{"formula": "Hg3Zn4S7", "sg": "I-4m2", "xc": "HSE06", "calculated widest gap near the Fermi level [eV]": 1.711, "calculated gap between filled and empty levels [eV]": 1.711}
{"formula": "ordered Cd0.4Zn0.6Te", "sg": "R3m", "case": "selenium incorporated on the tellurium sublattice (site 4 of 5), on 1 of 20 sublattice sites", "observed": "Cd0.4Zn0.6Te (alloy, zincblende, F-43m): optical gap = 1.7 eV (film, direct, thermally evaporated, annealed at 400 C in Ar, UV-VIS-NIR spectroscopy)", "xc": "HSE06", "calculated widest gap near the Fermi level [eV]": 1.595, "calculated gap between filled and empty levels [eV]": 1.595}
{"formula": "Hf2SnGeO8", "sg": "Pmmm", "xc": "r2SCAN", "calculated widest gap near the Fermi level [eV]": 2.276, "calculated gap between filled and empty levels [eV]": 2.276}
{"formula": "Mg5ZnO6", "sg": "P4/mmm", "case": "neutral antisite zinc on the magnesium sublattice (site 3 of 3), periodic cell with 48 atoms", "xc": "DSH", "calculated widest gap near the Fermi level [eV]": 6.613, "calculated gap between filled and empty levels [eV]": 6.613}
{"formula": "SrCF", "sg": "C2/m", "case": "nitrogen incorporated on the carbon sublattice, on 1 of 8 sublattice sites", "xc": "r2SCAN", "calculated widest gap near the Fermi level [eV]": 3.348, "calculated gap between filled and empty levels [eV]": 0.000}
{"formula": "Hg3As2Cl2", "sg": "P-1", "xc": "DD-r²SCANH", "calculated widest gap near the Fermi level [eV]": 1.785, "calculated gap between filled and empty levels [eV]": 1.785}
{"formula": "V2CdCl6", "sg": "C2/m", "case": "niobium incorporated on the vanadium sublattice, on 1 of 6 sublattice sites", "xc": "HSE06", "remark": "not the ground state; doubtful: the cells may be in different spin or electronic states, so their differences needn't come from the stated change", "calculated widest gap near the Fermi level [eV]": 2.474, "calculated gap between filled and empty levels [eV]": 2.474, "net spin moment of the cell [μB]": 12}
{"formula": "hafnium germanate", "sg": "C2/c", "case": "silicon incorporated on the germanium sublattice, on 1 of 4 sublattice sites", "xc": "DD-RSH-CAM", "calculated widest gap near the Fermi level [eV]": 7.538, "calculated gap between filled and empty levels [eV]": 7.538}